DFT results

HSE06 gives a C dopant on a N site (site 1 of 2) in ordered Ga2.5Al0.5NAs2 (Cm, No. 8) (1/6 substitution) a density of states within about 0.4 eV of the Fermi level of 0.089 states/eV per atom.

r2SCAN+SOC predicts that WTiSn2S8 (C2/m, No. 12) has a density of states within about 0.4 eV of the Fermi level of 0.387 states/eV per atom.

HSE06 gives the (110) surface of CaMgF4 (C2/c) (9.6 Å film) a mean distance to the nearest neighbour of 1.995 Å, a distance between the film's outermost nuclei of 8.849 Å and a shortest distance between two atoms of 1.922 Å.

PET-OMat-S (machine-learned potential) predicts that Ti8HfVGe6 (I-42m, No. 121) has a formation energy of -0.62 eV per atom.

LDA predicts that a S dopant on a P site in chromium(III) phosphide (P-6m2, No. 187) (25% S-doped) has a density of states within about 0.4 eV of the Fermi level of 0.552 states/eV per atom.

r²SCAN gives magnesium hexafluorostannate (11-20) (R-3, No. 148) (5.3-Å-thick slab) (remark: doubtful: the cells may differ in a second way, such as a distortion that only some of them made, so their differences needn't come from the stated change) an ionization potential of 10.41 eV.

GGA-PBEsol predicts that Hf substituting for Y (site 2 of 2) in Y3Pd12In (P4/mmm) (1 in 6) has a substitution energy of -0.36 eV.

GGA-PBEsol gives neutral Zn on the Y site (next to 4 Cu, 3 Ga and 1 Zn) in Y4Cu2ZnGa (R-3m, No. 166) (32-atom supercell, referenced to the pure elements) a formation energy of 0.92 eV.

PBEsol+DMFT predicts that Sc2FeSi2 (010) (C2/m, No. 12) (3.9-Å-thick slab) has a largest lasting moment of a d shell in the paramagnet of 0.512 μB, a largest instantaneous moment of a d shell of 1.810 μB and a mass enhancement of the quasiparticles of 1.250.

r2SCAN+D3(BJ)-ATM gives neutral S on the Se site in NaSeAsS (Cc, No. 9) (32-atom supercell, referenced to the pure elements) (remark: doubtful: it includes the strain energy of another functional's geometry) a formation energy of -0.15 eV.

HSE06 gives ordered Ba3Mo0.5W1.5O9 (R3, No. 146) a formation energy of -2.70 eV per atom.

GGA-PBEsol predicts that Nb2RuAl3 (P63/mmc, No. 194) has a lowest optical phonon at the zone centre (negative if imaginary) of 96.31 cm⁻¹.

sX-LDA predicts that dirubidium oxide (R-3m, No. 166) has a computed band gap of 0.87 eV.

OFR2 gives a P dopant on a N site (site 3 of 4) in NbW4CN4 (P3m1, No. 156) (25% P-doped) a density of states within about 0.4 eV of the Fermi level of 0.468 states/eV per atom.

HISS predicts that cobalt(II) tellurite (001) (Pnma, No. 62) (10.5-Å-thick slab) (remark: not the ground state; doubtful: it includes the strain energy of another functional's geometry) has a surface energy of 0.48 J/m².

r²SCAN predicts that LiEuO2 (100) (Pnma, No. 62) (5.6-Å-thick slab) has an electron affinity of 3.82 eV.